First-principles data

Crystal	Symmetry	Functional	Incompressibility [GPa]
YBiSb$_{4}$O$_{8}$BrCl	I4mm, no. 107	DFT-PBEsol	80
Pd$_{2}$Au$_{8}$Ag	C2/m, no. 12	DFT-PBEsol	175
TaWReS$_{6}$	Cm, no. 8	SevenNet-0+D3(BJ) (machine-learned potential)	63
Ca3Sc2HfAs6	C2/m	DFT-PBEsol	70